Q: What does r2SCAN on r2SCAN+rVV10 geometries give for the reaction Si-O + H2O → Si-OH + H-O of one molecule with one Si-O bond in amorphous SiOCN network in which 11% of the atoms are hydrogen (simulation cell Si₄₀O₄₀N₁₈C₁₀H₁₄) (attack at Si bearing 3 O and 1 C, leaving O attached to 2 Si with a bond angle of 172°, at one 1.67 Å bond selected for a low-energy product) (remark: not checked against measurements; the glass is a bond-switching model)?
A: The energy of the molecule beside the bond before it reacts (relative to the free gas and the empty glass) is -0.43 eV.

Q: What does rev-vdW-DF2 give for SiH3 adsorbed on Ni/Si-terminated NiSi(111) precovered with 0.6 iPr-dad per nm² (1.54 nm² cell, iPr-dad: 1,4-diisopropyl-1,4-diazabutadiene) (remark: this method missed its lab check on clean surfaces; the clean surface's cell may differ in width)?
A: The change in adsorption energy from the clean surface (positive if weaker) is -0.04 eV.

Task: estimate the DFT (r2SCAN) result for near-interface Sn_Ga plus H in an a-Al₂O₃/a-InGa₃Zn₂O₈ stack (d_int = 2.2 Å (in a-InGa₃Zn₂O₈, from interface #1)) (remark: one site in one model; shallow levels aren't counted).
Answer: stable charge across the gap of amorphous InGa3Zn2O8 2 e

Task: estimate the ωB97M-V//r2SCAN+rVV10 result for the reaction PH2(tBu) → PH(tBu)* + H* (PH2(tBu) = (tert-butyl)phosphine) on amorphous Al₂O₃ surface bearing 7.2 OH groups per nm² (1.11 nm² surface unit cell) (remark: r2SCAN+rVV10 missed its lab check on barriers; one patch of a glass that a learned potential made; the slab has a lower form).
Answer: activation barrier (from the adsorbed state) 2.64 eV and transition-state energy (relative to the separated reactants) 1.69 eV

Q: What does RPBE//rev-vdW-DF2 give for the surface step CCHO* + O* → CCO* + OH* on the (10-11) face of ruthenium?
A: The activation barrier from the separately adsorbed reactants is 1.36 eV.

Q: What does ωB97M-V//ωB97X-D3(BJ) give for the gas-phase dissociative electron attachment e⁻ + tBuCl → tBu + Cl⁻ (parent molecule: tert-butyl chloride) (remark: not checked against measurements)?
A: The thermochemical threshold energy at 0 K is 0.02 eV.

Task: estimate the r2SCAN-D4//PBE0-D3(BJ) result for the gas-phase reaction ZnMe(NHiPr) → ZnMe + NHiPr (remark: not checked against measurements).
Answer: bond dissociation enthalpy at 298 K 307.8 kJ/mol

Task: estimate the ωB97M-V//r2SCAN+rVV10 result for the reaction Al(PMe3)* + 3 F* → Al vacancy + AlF3(PMe3)(g) at a top Al atom (originally bonded to 5 F) on α-AlF₃(11-20) slab (surface unit cell of 1.39 nm²) (remark: not checked against measurements).
Answer: desorption energy of the etch product 4.22 eV

Q: What does r2SCAN ΔSCF on r2SCAN+rVV10 geometries give for an F atom (bonded to Si of the surface) of reacted WF6 (split into F5W (on O) and F (on Si)) on dried a-SiO₂ slab with a free OH coverage of 1.4 nm⁻² and strained Si exposed at the surface (adsorption density 0.69 nm⁻²) (remark: not checked against measurements; one small patch, and a learned potential made the glass; the surface is metastable, as it has a lower form; other products may be lower)?
A: The core-level F 1s binding-energy shift (relative to F bonded to W in gaseous WF6) is -0.75 eV, the initial-state part of the F 1s shift (relative to F bonded to W in gaseous WF6) is -1.10 eV and the final-state (screening) part of the F 1s shift (relative to F bonded to W in gaseous WF6) is 0.35 eV.

Q: What does rev-vdW-DF2 on r2SCAN+rVV10 geometries give for the reaction B-N + NH3 → B-NH2 + H-N of one molecule with one B-N bond in amorphous SiBCN with 8% H (modelled as Si28B24N54C8H10) (lowest found in a search over such bonds) (remark: the same calculation in r2SCAN+rVV10 missed its lab check on reaction energies; the glass is a bond-switching model; this glass's gap and easiest reactions may be those of defects)?
A: The reaction energy (from the free gas and the empty glass, negative if favourable) is -2.18 eV.

Task: estimate the transition-state theory on r2SCAN+rVV10 result for the reaction GeH4(g) → GeH3* + H* (dissociative adsorption) at the two atoms of one dimer (bare Ge and bare Ge) on biaxially strained (−1.5%) clean Ge(001)-(2×1) (surface cell area 2.48 nm²) (remark: this method missed its lab check on barriers).
Answer: log10 of the rate of crossing the barrier in s⁻¹ (from the gas at 1 Torr, per free site, 300 °C) 0.5, log10 of the rate of crossing the barrier in s⁻¹ (from the gas at 1 Torr, per free site, 400 °C) 0.9, log10 of the rate of crossing the barrier in s⁻¹ (from the gas at 1 Torr, per free site, 500 °C) 1.2, log10 of the rate constant of crossing the barrier in s⁻¹ (from the adsorbed state, 300 °C) 6.9, log10 of the rate constant of crossing the barrier in s⁻¹ (from the adsorbed state, 400 °C) 7.7 and log10 of the rate constant of crossing the barrier in s⁻¹ (from the adsorbed state, 500 °C) 8.3

Q: What does DFT (r2SCAN) give for an O atom (bonded to 2 In and 2 Zn; 3.70 Å from the defect) at an O vacancy holding one H (charge -1; as H on metal; the missing O was bonded to 3 In; nearest metals In at 1.6 Å, In at 2.1 Å, In at 2.2 Å, Ga at 2.9 Å and Ga at 3.5 Å) in non-crystalline InGaZnO₄ formed by cooling at 3 kelvin per picosecond (remark: such values missed their lab check; a learned potential made the glass; metals trap two of the electrons, and in HSE06 such forms are almost never as stable as charge +1)?
A: The quadrupole coupling C_Q of ¹⁷O is 2.76 MHz and the field-gradient asymmetry η is 0.67.

Q: What does DFT (r2SCAN) give for HfO₂:Ba (Pca2₁, 3.12% cation-site substitution, 1.56% of O sites vacant for charge balance) ((111)-oriented film at 0% epitaxial strain, biaxial, one Hf₃₁BaO₆₃ special quasirandom structure, uniform switching through the t-phase) (remark: not checked against measurements; the tetragonal structure is distorted)?
A: The switching barrier is 73.8 meV per formula unit, the energy of the reversed state relative to the start, with the dopants left in place is 51.9 meV per formula unit and the spontaneous polarization (half the charge switched along c) is 47.1 μC/cm².

Task: estimate the r2SCAN on r2SCAN+rVV10 geometries result for an N atom (bonded to 3 C, and to Ir of the surface) of intact adsorbed NMe3 on bare Ir(111) (coverage 0.98 per nm²).
Answer: Bader charge of N (ground state) -1.05 e, Bader charge of N (with the core hole, counting its charge) -1.10 e and adsorbate's gain of Bader electrons with the core hole (which overstates the charge transfer) 0.44

Q: What does DFT (r2SCAN) give for interstitial H in amorphous Ga-Zn-O with an Ga/Zn atomic ratio of 2/1 (sample-averaged, Fermi level at the conduction band minimum (n-type limit), ½H₂ reference) (remark: a learned potential made the glass; the activation energy is too high, to judge by measurements)?
A: The lowest formation energy plus long-range migration barrier (charge +1) is 0.70 eV.

Q: What does RPBE//rev-vdW-DF2 give for F adatom on Co/Si-terminated CoSi(100) (remark: the same calculation in rev-vdW-DF2 missed its lab check on binding energies)?
A: The harmonic free energy of adsorption at 10 Pa (200 °C) is -3.59 eV, the harmonic free energy of adsorption at 10 Pa (300 °C) is -3.38 eV and the harmonic free energy of adsorption at 10 Pa (400 °C) is -3.18 eV.

Q: What does transition-state theory on r2SCAN+rVV10 give for the reaction [C2H2N3]* + HfCl4 → Cl* + [C2H2N3]HfCl3* at a full inhibitor layer of 1,2,4-triazole (bound by triazole → C2H2N3* + ½ H2; 5.4 per nm²) on bare Cu(111) (1.48 nm² cell, gas at 10 Pa) (remark: not checked against measurements; from a constrained structure, not a true saddle; the product can fall back, so it assumes a further step that takes 1 s; the top may be a constrained point on the way into the layer; with estimated vibrations)?
A: The log10 of the net rate per site in s⁻¹, ignoring competing reactions (150 °C) is -6.5, the log10 of the net rate per site in s⁻¹, ignoring competing reactions (250 °C) is -5.1 and the log10 of the net rate per site in s⁻¹, ignoring competing reactions (350 °C) is -4.3.

Task: estimate the HSE06+rVV10 on r2SCAN+rVV10 geometries result for one Ni atom on free-standing monolayer 1H-MoTe2 with one Te vacancy in the upper face (remark: the same calculation in r2SCAN+rVV10 missed its lab check).
Answer: binding energy (at its deepest site, against the free atom, positive if bound) 3.77 eV and energy relative to the free atom (at the transition state for passing through) -2.90 eV

Task: estimate the LC-ωPBE-D3(BJ)/SMD//B3LYP-D4 result for Si–N bond cleavage by aqueous OH⁻ in the silicon nitride cluster model Si(NHSiH₃)(NH₂)₂-NHSiH₃ (explicit solvation by 3 further H2O, 1 mol dm⁻³ etchant, by an associative mechanism) (remark: this method missed its lab check).
Answer: Gibbs energy of the reactant complex relative to the separated reactants (25 °C) 31.8 kJ/mol, Gibbs energy of the first transition state relative to the separated reactants (Si-O forms, 25 °C) 62.9 kJ/mol, Gibbs energy of the first intermediate relative to the separated reactants (adduct, 25 °C) 37.3 kJ/mol, Gibbs energy of the second transition state relative to the separated reactants (H transfer, 25 °C) 60.4 kJ/mol, Gibbs energy of the second intermediate relative to the separated reactants (adduct, 25 °C) 56.7 kJ/mol and Gibbs energy of the product complex relative to the separated reactants (25 °C) -5.5 kJ/mol

Task: estimate the r2SCAN + T-matrix and Boltzmann transport result for magnesium-site zirconium in magnesia (MgO) (q = +2, without phonon-carrier scattering) (remark: this method missed its lab check on dopants that give free carriers; the defect's scattering is probably a little low).
Answer: threshold defect concentration (lowering the lattice thermal conductivity at 300 K by 10%) 2.4e+19 cm⁻³ and threshold defect concentration (lowering the lattice thermal conductivity at 300 K by 50%) 3.9e+20 cm⁻³

Q: What does r2SCAN+rVV10 give for wurtzite AlN with Y on 16.7% of the cation sites ((0001) film at 0% biaxial strain, one quasi-random Al40Y8N48 cell, lowest unconstrained path found for polarization reversal in 48 formula units) (remark: not checked against measurements)?
A: The switching barrier is 60.7 meV per formula unit.

Task: estimate the scalar-relativistic PBE0 result for an isolated pair of neutral As and Cs atoms (lowest electronic state found, head-on collision, by centre-of-mass energy) (remark: not checked against measurements).
Answer: distance of closest approach (at 1000 eV) 0.675 Å and distance of closest approach (at 3000 eV) 0.4748 Å

Task: estimate the transition-state theory on optB88-vdW//r2SCAN+rVV10 result for the reaction OH* + AcOH → OAc* + H2O (AcOH = acetic acid) on amorphous Ta2O5 with 4.7 OH per nm² (1.27 nm² cell, gas at 10 Pa) (remark: r2SCAN+rVV10 missed its lab check on sticking probabilities; an approximate top, which may be no true saddle; an upper limit; one patch of a glass that a learned potential made; the slab has a lower form; with estimated vibrations).
Answer: log10 of the net rate per site in s⁻¹, ignoring competing reactions (150 °C) 2.7, log10 of the net rate per site in s⁻¹, ignoring competing reactions (250 °C) 4.4, log10 of the net rate per site in s⁻¹, ignoring competing reactions (350 °C) 4.4 and log10 of the net rate per site in s⁻¹, ignoring competing reactions (450 °C) 4.4

Task: estimate the r2SCAN molecular dynamics result for the recoil ejection of O from the surface of tungsten (110) (clean starting surface, added oxygen coverage 1.2 nm⁻²) (0.85 nm² slab at 0 K, outermost O with 3 bonds to substrate W, launched at 7.635 eV along the outward normal, single run).
Answer: greatest force pulling the O back 5.33 eV/Å, rise of the O at the greatest force 0.89 Å, angle of its flight from the normal (as the O comes clear) 1 degrees, kinetic energy of its lateral motion (as the O comes clear) 0.00 eV, kinetic energy of the slab (as the O comes clear) 0.13 eV and largest displacement in the slab (as the O comes clear) 0.11 Å